First-principles data

Formula & Case & Functional & Remark & Result \\
\hline
a-SiO$_2$ with a surface OH coverage of 4.1 per nm² & reaction O-H* + RuCpEt(CO)2 → O-RuEt(CO)2* + CpH (RuCpEt(CO)2 = dicarbonyl(cyclopentadienyl)(ethyl)ruthenium) at a full inhibitor layer of (dimethylamino)trimethylsilane (bound by SiMe3(NMe2) + H* → SiC3H9* + C2H7N; 2.8 per nm²), 1.45 nm² surface unit cell & r2SCAN+rVV10 & an unconfirmed saddle; one patch of a glass that a learned potential made; the slab has a lower form & Bader charge of the reacting O atom at the transition state -1.56 e; Bader charge of the reacting H atom at the transition state 0.09 e; Bader charge of the reacting Ru atom at the transition state 0.97 e; Bader charge of the reacting C atom at the transition state 0.00 e \\
amorphous Al2O3 with 7.2 OH per nm² & reaction O-H* + MoCl5 → O-MoCl4* + HCl at a full inhibitor layer of ethanethiol (bound by EtSH + OH* → C2H5S* + H2O; 4.5 per nm²), 1.11 nm² cell & r2SCAN+rVV10 & an unconfirmed saddle; one patch of a glass that a learned potential made; the slab has a lower form & Bader charge of the reacting O atom at the transition state -1.23 e; Bader charge of the reacting H atom at the transition state 0.51 e; Bader charge of the reacting Mo atom at the transition state 2.09 e; Bader charge of the reacting Cl atom at the transition state -0.54 e \\